DFT results

In4Al2P3As3 in Pmm2, -2% (001) biaxial strain; GGA-PBEsol; longest P bond length in the first coordination shell 2.538 angstrom; out-of-plane strain normal to (001) 2.183 %